Simulation summary

HSEsol gives Zn3P2S8 (space group P-4n2) a ΔHf of -0.58 eV per atom.